DFT results

| compound | space group | system | lab value | theory | remark | result |
|---|---|---|---|---|---|---|
| O-site N dopant in amorphous InGaZnO (In/Ga/Zn = 2/2/1) | - | site: O, original bonds: O–Ga 1.83 Å, O–Ga 1.87 Å, O–In 2.19 Å | - | HSE06 (relaxed in HSE06) | a learned potential made the glass; not checked against measurements, and a related check on crystals missed; one site in one model | charge-state transition level (+/0) under the CBM 0.92 eV; charge-state transition level (0/-) under the CBM 0.79 eV; charge-state transition level (+/-) referenced to the VBM 1.81 eV; charge-state transition level (+/0) referenced to the VBM 1.75 eV; charge-state transition level (0/-) referenced to the VBM 1.88 eV |
| gaseous Te(tBu)2 | - | name: bis(tert-butyl)tellurium | - | ωB97M-V//ωB97X-D3(BJ) | not checked against measurements; spin-contaminated | vertical photodetachment energy of the anion (loosely associated fragments) 1.89 eV |
| gas-phase protolysis Ti(N(CH3)2)4 + HCl → Ti(N(CH3)2)3Cl + HN(CH3)2 | - | - | - | ωB97X-D3(BJ) | - | entropy of reaction at 298 K and 1 bar 20.4 J/(mol K); ΔZPVE from reactants to products 17.0 kJ mol⁻¹ |
| zinc-blende InP | F-43m, cubic | point defect V_P, total magnetic moment 0 μB for q = +1 and 1 μB for q = 0 | - | HISS + one-dimensional multiphonon theory with HSE06 coupling | one charge is never the lowest (negative U); other routes probably dominate; such values missed their lab check badly, and real capture can be far faster | electron capture cross-section σn at room temperature via direct multiphonon emission, defect charge q = +1 before capture 1.1e-14 cm² |
| pristine Cu(111) | - | tetrakis(dimethylamido)hafnium adsorbed on a full inhibitor layer of acetic acid (bound by AcOH → C2H3O2* + ½ H2; 6.7 per nm²), 1.48 nm² periodic slab model | - | transition-state theory on optB88-vdW//r2SCAN+rVV10 | not checked against measurements; with estimated vibrations | log10[k_des,mol (s⁻¹)] at 150 °C 11.4; log10[k_des,mol (s⁻¹)] at 250 °C 12.9 |
| Si–C bond oxidation by H2SO5 in aqueous solution for the Si(OSiH3)3-CH3 cluster model of low-k organosilicate glass | - | extra explicit H2O: 3, etchant: 1 M and preassociated, oxidation: multistep | - | ωB97M-V/C-PCM//B3LYP-D4 | this method missed its lab check; the change with temperature is unreliable; probably too high, as this functional overestimates saddles with a long O-O bond | log10 of the Eyring rate constant per bond (s⁻¹) at 80 °C and 1 M preassociated etchant -14.3; log10 of the Eyring rate constant per bond (s⁻¹) at 130 °C and 1 M preassociated etchant -12.2 |
| bcc W | - | - | - | PBEsol + Boltzmann transport | - | electron mean free path at 295 K, ρλ/ρph 15.7 nm; λe (current-weighted, T = 295 K) 17.6 nm |
| amorphous SiO2 after drying, with exposed, strained Si and a free OH coverage of 1.4 per nm² | - | PH3 adsorbed, A = 1.45 nm², P = 10 Pa | - | transition-state theory on rev-vdW-DF2//r2SCAN+rVV10 | not checked against measurements; one patch of a glass that a learned potential made; the slab has a lower form | log10 θeq of the intact molecule at 250 °C, neglecting reactions -6.4 |
| the gas-phase dissociation CoOCl⁻ → CoO + Cl⁻ | - | - | - | ωB97M-V//ωB97X-D3(BJ) | not checked against measurements | E_diss at 0 K 3.31 eV |
| clean monoclinic HfO2(-111) surface | - | one impact of a neutral 50 eV Ar atom, incident along the normal, on a line that passes 0.83 Å from O 1.0 Å below the top and 1.46 Å from Hf 1.5 Å below the top, slab at 0 K | - | r2SCAN molecular dynamics | one trajectory, not a mean | kinetic energy of the remaining atoms at the end of the simulation (454 fs) 13.18 eV; final ΔE_pot (t = 454 fs) 14.83 eV; energy dissipated by the damping representing the surrounding solid by the end of the 454 fs run 18.82 eV |
| Zr(O)H⁺ + H dissociation channel of the isolated, rearranged Zr(O)H2⁺ ion | - | - | - | ωB97M-V//ωB97X-D3(BJ) | not checked against measurements | E_diss at 0 K 2.62 eV |
| polar orthorhombic (Pca21) ZrO2 with La on 6.25% of the cation sites and Nb on 6.25% of the cation sites | - | single-domain (001) epitaxial film at -2% in-plane biaxial strain, single Zr28La2Nb2O64 SQS, 1 ∥ long axis, 3 ∥ polarization defined relative to the fluorite phase | - | DFT (LDA) | not checked against measurements | elastic tensor component C44 79 GPa; elastic tensor component C55 90 GPa; elastic tensor component C66 135 GPa |
| reaction Co(iPr-amd)2* + H* → Co(iPr-amd)* + HiPr-amd* on Si-terminated CoSi2(111) | - | HiPr-amd: N,N'-diisopropylacetamidine, iPr-amd: N,N'-diisopropylacetamidinate | - | optB88-vdW//rev-vdW-DF2 | the same calculation in rev-vdW-DF2 missed its lab check; the path may rise further; the barrier may be far too high, as the path may not begin at the reactant's lowest pose; only an estimate, as no saddle converged | ΔE‡ from the separately adsorbed reactants 1.28 eV |
| amorphous In-Ga oxide (In:Ga = 1:5) | - | Ga atom (bonded to 4 O; 2.83 Å from the defect) at an O vacancy holding two H (charge 0; as two H on metals; the missing O was bonded to 1 In and 3 Ga; nearest metals Ga at 2.1 Å, Ga at 2.1 Å, In at 2.3 Å, Ga at 2.8 Å and In at 3.5 Å) | - | HSE06 on r2SCAN geometries | such values missed their lab check; a learned potential made the glass | C_Q (e²qQ/h) of ⁷¹Ga 15.8 MHz |
| gas-phase electron-impact dissociative ionization e + NbOF3 → NbF3⁺ + O + 2e | - | - | - | CCSD(T)//ωB97X-D3(BJ) | not checked against measurements; some of this molecule's thresholds have a large triples correction | Eth (thermochemical, 0 K) 16.21 eV |
| diamond (C) | - | point defect W_i, neutral, defect concentration 1 × 10²⁰ cm⁻³ | - | PBEsol (partly with r2SCAN force constants) + T-matrix and Boltzmann transport | the same calculation in r2SCAN missed its lab check; from a small supercell, whose images affect the defect strongly | average inverse relaxation time for phonon-defect scattering at 4 THz (force-constant change ΔK only) 0.46 ns⁻¹; average inverse relaxation time for phonon-defect scattering at 6 THz (force-constant change ΔK only) 2.4 ns⁻¹; average inverse relaxation time for phonon-defect scattering at 8 THz (force-constant change ΔK only) 8.1 ns⁻¹; average inverse relaxation time for phonon-defect scattering at 12 THz (force-constant change ΔK only) 67 ns⁻¹; average inverse relaxation time for phonon-defect scattering at 16 THz (force-constant change ΔK only) 200 ns⁻¹; average inverse relaxation time for phonon-defect scattering at 24 THz (force-constant change ΔK only) 150 ns⁻¹ |
| non-crystalline In–Ga–Zn oxide with [In]:[Ga]:[Zn] = 4:2:3 | - | O atom (bonded to 2 In and 2 Ga; 2.86 Å from the defect) at an O vacancy holding two H (charge 0; as two H on metals; the missing O was bonded to 3 In and 1 Zn; nearest metals Zn at 2.1 Å, In at 2.2 Å, In at 2.3 Å, In at 2.5 Å and Zn at 3.1 Å) | - | LAK on r2SCAN geometries | such values missed their lab check; a learned potential made the glass | ¹⁷O quadrupolar coupling constant C_Q 1.69 MHz |
| amorphous indium gallium zinc oxide (In:Ga:Zn = 1:4:1 in atomic ratio) with interstitial hydrogen | - | averaged over sites | - | DD-PBE0 | a learned potential made the glass; not checked against measurements | position of the (+1/-1) defect level below the bottom of the conduction band (hydride centres only in the -1 state) -0.10 eV |
| gas-phase dissociative ionization e⁻ + SiMe3F → SiMe3 + F⁺ + 2 e⁻ | - | - | - | PBE0-D3(BJ)//ωB97X-D3(BJ) | not checked against measurements | Eth (thermochemical, 0 K) 24.04 eV |
| elementary step HCO* + * → CO* + H* on Ru(10-11) | - | - | - | harmonic transition-state theory on rev-vdW-DF2 | this method missed its lab check on barriers | log10 of the forward rate constant in s⁻¹ at 200 °C 9.0; log10 of the forward rate constant in s⁻¹ at 300 °C 9.8; log10 of the forward rate constant in s⁻¹ at 400 °C 10.4; log10(k_rev/s⁻¹) at 300 °C, per site at unit coverages 2.1 |
| MoAl12 | Im-3 | - | a = 7.575 Å (body-centred cubic) | DFT-r2SCAN | - | unit cell dimension a 7.538 Å |
| 2H-AlN | - | point defect Sn_Al, N_defect = 1e20 cm^-3, charge state -1, free-carrier scattering omitted | - | PBEsol (partly with r2SCAN force constants) + T-matrix and Boltzmann transport | the same calculation in r2SCAN missed its lab check on dopants that give free carriers; the defect's scattering is probably a little low | lattice thermal conductivity perpendicular to the c axis at room temperature 85.0 W/m·K; κL ∥ c at room temperature 90.8 W/m·K |
| aqueous-phase reaction of HF2⁻ with Si(SiH3)2(OH)-SiH3 (Si cluster model) that breaks the Si-Si bond | - | no further explicit waters, etchant at 1 mol/L, associative path | - | ωB97M-V/C-PCM//B3LYP-D4 | this method missed its lab check; with so few waters the separated reactants lie too high, so the etchant seems too reactive | activation free energy at 25 °C (largest rise from the reactants or any earlier minimum) 57.4 kJ mol⁻¹; log10 of the Eyring rate constant per bond (s⁻¹) at 25 °C and 1 M etchant 2.7 |
| scission of CH3N(CH3)CH2C(CH2)O* into CH3N(CH3)CHC(CH2)O* and H* on the (100) face of the δ phase of Ni2Si terminated by Ni (axes b < a < c) | - | - | - | rev-vdW-DF2 | not checked against measurements | reaction energy at infinite separation of the adsorbed species 0.41 eV |
| F atom loss from gaseous IrF(CO) to form Ir(CO) | - | - | - | B2GP-PLYP-D3(BJ)//ωB97X-D3(BJ) | not checked against measurements | ΔE_diss(0 K) 4.02 eV |
| the gas-phase silylation Hf(CH3O)4 + SiH4 → Hf(CH3O)3(SiH3) + CH3OH | - | - | - | ωB97X-D3(BJ) | - | ΔS‡ (298 K, 1 bar, singlet path, vs. separated reactants) -122.8 J/(mol K); vibrational zero-point component of Δ‡H on the singlet PES referenced to the separated reactants -0.1 kJ mol⁻¹ |
| the third intermediate in the aqueous cleavage of the Si-O bond of Si(OH)F2-OH by H3PO4 | - | 3 further explicit waters, etchant at 1 mol/L, associative path; at this point: adduct | - | B3LYP-D4/C-PCM | - | Si–O distance to the leaving group 1.867 Å |
| ZrHfO4 | P21, monoclinic | point defect Sb_Hf, ordered phase of the alloy | - | DD-RSH-CAM | this method missed its lab check | highest stable charge state 1 e; lowest stable charge state q -1 e |
| H2O2(ads) on clean Ti(0001) | - | coverage 0.84 per nm², reacted: split into 2 × OH (on Ti), 1 O-O bond opened | - | RPBE | the same calculation in r2SCAN+rVV10 missed its lab check; the slab's magnetism is unchecked | E_ads for reactive adsorption from the gas phase (negative if exothermic) -7.85 eV |
| a shorted capacitor of wurtzite AlN (0001) between Ta(110) electrodes | - | 8 cation planes thick, bcc Ta strained to fit the film, abrupt single-domain model | - | r2SCAN+rVV10 | not checked against measurements | zero-field out-of-plane polarisation of the structure at the film centre, referenced to the layered hexagonal structure 137.1 μC cm⁻²; electric displacement field at the center of the film 138.7 μC cm⁻²; perpendicular strain ε⊥ at the centre of the film, measured from bulk with the same in-plane lattice 0.2 %; bulk value of the average out-of-plane cation–anion polar shift 0.59 Å |
| gas-phase reaction TaO(OiPr)3 → TaO(OH)(OiPr)2 + propene | - | - | - | PBE0-D3(BJ) | not checked against measurements | one-step activation enthalpy at 298 K 234.2 kJ mol⁻¹; STS − S_reactants at 298 K and 1 bar, single step 26 J/(mol K) |
| isolated O⁰–Fe⁰ atom pair | - | positive sign corresponds to δ+ on Fe, lowest electronic state obtained | - | scalar-relativistic r2SCAN | - | dipole moment at a separation of 0.4 Å -0.87 D; dipole moment at a separation of 0.45 Å 0.17 D; dipole moment at a separation of 0.5 Å -0.94 D; dipole moment at a separation of 0.6 Å -1.88 D; dipole moment at a separation of 0.7 Å -2.34 D; dipole moment at a separation of 0.8 Å -2.40 D |